Calculated properties

LDA gives Ag3Ca4Rh(10-10) (R-3m, #166) (4.4 Å thick) a work function of 1.97 eV.
r²SCAN predicts that Na replacing Ca (Na_Ca) in CaO3Sr2 (Fddd, #70) (1 out of 4) has a lattice constant a of 7.159 Å, a lattice constant b of 10.12 Å, a lattice constant c of 21.49 Å, a mean distance from the doped site to its 6 nearest neighbours of 2.589 Å and a change in volume per atom of 0.522 %.
sX-LDA predicts that Br2H2O2PbSr(010) (Cm, #8) (6.0 Å thick) has an ionization energy of 6.05 eV.
vdW-DF-cx predicts that a neutral Fe-on-Mn antisite in Mn2Cr3FeO8 (R-3m) (28-atom cell, from the pure elements) (remark: doubtful: it includes the strain energy of another functional's geometry) has a formation energy of 0.78 eV.
MACE-MPA-0+D3(BJ) (machine-learned potential) gives I replacing Te (I_Te) (site 1 of 5) in CdHg5SeTe5 (P1, #1) (1 out of 10) a substitution energy of -0.40 eV.
LDA predicts that a neutral Br vacancy (next to 1 Sc) in KNa2ScBr6 (R3) (40-atom cell) has a net spin moment of the cell of 0.999 μB and a largest spin moment on one atom of 0.310 μB.
MACE-MPA-0 (machine-learned potential) gives LiO4RbW(100) (I-4, #82) (8.6 Å thick) a surface energy of 0.38 J/m².
N12 predicts that neutral B at an interstitial site (B_i) in Hf2MoRu (P4/mmm, #123) (supercell of 32 atoms) has a density of states within about 0.4 eV of the Fermi level of 0.786 states/eV per atom.
PBEsol+DMFT gives CoFe2Mn2 (Cm, #8) a theoretical band gap of 0.00 eV.
SevenNet-l3i5 (machine-learned potential) gives a neutral missing N atom (V_N) (next to 6 Ti) in CrN5Ti2Zr2 (R3m, #160) (40-atom supercell, referenced to the pure elements) a formation energy of 2.70 eV.
r²SCAN predicts that BrCa2N(11-20) (R-3m, #166) (5.5 Å thick) has an electron affinity of 2.05 eV.
rMS-RPBEl gives CHf2N(101) (I4_1/amd, #141) (8.1 Å thick) (remark: doubtful: it includes the strain energy of another functional's geometry) a surface energy of 2.18 J/m².